DFT results

crystal & case & functional & remark & Hf 4f7/2 BE shift from Hf with 4 bonded Cl neighbors in HfCl$_{4}$ vapor [eV] \\
\hline
(-111)-oriented monoclinic HfO$_{2}$ with a hydroxylated surface holding 2.3 terminal OH, 2.3 bridged OH and 2.3 H$_{2}$O per square nanometre & Hf atom (bonded to 4 Cl, and to 2 O of the surface) of intact adsorbed HfCl4, surface coverage 0.76 nm⁻² & HSE06 ΔSCF on r2SCAN+rVV10 geometries & not checked against measurements; a bond of the surface opens; less sure for a transition metal in a compound & -2.29 \\